When the (010) surface of Ag2HgSnSeS3 (space group Cm) is calculated with r²SCAN, the r2SCAN molecular adsorption energy of H2 is -0.06 eV.
We ran r2SCAN+rVV10 on a (10-11)-oriented ZrCdF6 surface (space group R-3, #148) and found that its ionization potential (IP) is 10.2 eV.
We ran HSE on BaSb2B2O7 (space group R32, #155) and found that its computed minimum direct band gap is 4.07 eV and its computed band gap including spin-orbit coupling is 3.53 eV.
When a (101)-oriented Ta2HfSi6 surface (space group C222, #21) is calculated with r²SCAN, the γ_surf is 2.2 J/m^2.
When TbLiO2 (space group Pnma, #62) is calculated with HSE, the mass per unit volume is 6.54 g/cm³ and the formation energy with respect to competing phases is -3 meV/atom.
When BeGeAsP (space group I212121, #24) is calculated with HSE, the computed minimum direct band gap is 1.74 eV, the mass per unit volume is 4.20 g/cm³ and the formation energy with respect to competing phases is 8 meV/atom.
When SrGeO3 (space group Pm-3m, #221) is calculated with r²SCAN, the magnetic moment is 0.0 μB per atom.
When GaYBa2Te5 (space group Cmc21, #36) is calculated with HSE06 with spin-orbit coupling where it matters, at 300 K, the density of states effective mass of holes calculated with the HSE06 hybrid functional is 0.50 m0.